Calculated properties

## AlGa₅N₃P₃ [#8]
r2SCAN results
remark: doubtful: it includes the strain energy of another functional's geometry
formation energy: -0.4 eV per atom

## PdNiIn₂ [#225]
LDA results
formation energy: -0.3 eV per atom